First-principles data

Q: What does DFT-PBE give for In2Sc3N5 (110) (space group C2/m) (9.1 Å film)?
A: The CBM depth below vacuum is 3.23 eV.

Task: estimate the DFT-PBEsol result for ZrO2 (100) (space group P4_2/nmc) (3.6 Å film).
Answer: CBM depth below vacuum 2.64 eV
Experiment gives ZrO2 (phase not stated) an electron affinity of 2.07 eV.